isolated Ga adatom on clean Ta-terminated θ-TaN(0001) | r2SCAN+rVV10 (remark: this method missed its lab check on barriers; the slab's magnetism may be an artefact) | surface migration energy by the hopping mechanism, easiest direction 0.275 eV
Cl adatom on Al(100) | r2SCAN+rVV10 (remark: this method missed its lab check on barriers) | surface migration energy by the hopping mechanism, easiest direction 0.049 eV
a single Sn adatom on Si(111), with one H on each top Si atom | r2SCAN+rVV10 (remark: this method missed its lab check on barriers; the search for paths was incomplete; a lower route may have been missed; it has partly or wholly broken a bond of the surface; assumes that the spin changes freely along the path) | surface migration energy by the hopping mechanism, easiest direction 0.869 eV
a single Co adatom on Cu(111) with a quarter monolayer of Cl | DFT (PBEsol) (remark: not checked against measurements; the added element's arrangement is assumed) | surface migration energy by the hopping mechanism, easiest direction 0.222 eV
V adatom on Pd(111) | r2SCAN+rVV10 (remark: this method missed its lab check on barriers; functionals disagree on its spin; the slab's magnetism may be an artefact) | surface migration energy by the hopping mechanism, easiest direction 0.123 eV
individual iridium adatom on the surface of monolayer 1T-HfSe2 | rev-vdW-DF2 (remark: the same calculation in r2SCAN+rVV10 missed its lab check on barriers) | surface migration energy by the hopping mechanism, easiest direction 0.497 eV
Mg adatom on W(100) | RPBE (remark: the same calculation in r2SCAN+rVV10 missed its lab check on barriers) | surface migration energy by the hopping mechanism, easiest direction 0.482 eV | hopping diffusion barrier along the second easiest direction 0.610 eV
isolated Re adatom on clean β-Mo2N(001) | rev-vdW-DF2 (remark: the same calculation in r2SCAN+rVV10 missed its lab check on barriers; the adatom is metastable, as it's lower once it enters or rearranges the surface; functionals disagree on its spin) | surface migration energy by the hopping mechanism, easiest direction 1.138 eV
Mg adatom on Re(0001) | DFT (PBEsol) (remark: the same calculation in r2SCAN+rVV10 missed its lab check on barriers) | surface migration energy by the hopping mechanism, easiest direction 0.100 eV
a single Ni adatom on monolayer 1T-PtSe2 | DFT (PBEsol) (remark: the same calculation in r2SCAN+rVV10 missed its lab check on barriers) | surface migration energy by the hopping mechanism, easiest direction 0.494 eV
single adsorbed silver atom on (111)-oriented rhodium strained 3% in biaxial tension | RPBE (remark: not checked against measurements; the program warned about an electronic state) | surface migration energy by the hopping mechanism, easiest direction 0.075 eV
a single Cu adatom on Ta(110) with Mn in a quarter of its top layer | RPBE (remark: not checked against measurements; the clean slab's structure differs between functionals; the added element's arrangement is assumed) | surface migration energy by the hopping mechanism, easiest direction 0.495 eV | Ea for exchange with a surface atom 1.082 eV
single Al adatom on graphene under 1.5% of biaxial tension | rev-vdW-DF2 (remark: the same calculation in r2SCAN+rVV10 missed its lab check on barriers) | surface migration energy by the hopping mechanism, easiest direction 0.095 eV
F adatom on Mg(0001) | DFT (PBEsol) (remark: the same calculation in r2SCAN+rVV10 missed its lab check on barriers) | surface migration energy by the hopping mechanism, easiest direction 0.224 eV
a single Sb adatom on monolayer 1T-HfS2 | HSE06//r2SCAN+rVV10 (remark: the same calculation in r2SCAN+rVV10 missed its lab check on barriers) | surface migration energy by the hopping mechanism, easiest direction 0.286 eV
single Au adatom on monolayer h-BN under 1.5% of biaxial tension | rev-vdW-DF2 (remark: the same calculation in r2SCAN+rVV10 missed its lab check on barriers) | surface migration energy by the hopping mechanism, easiest direction 0.041 eV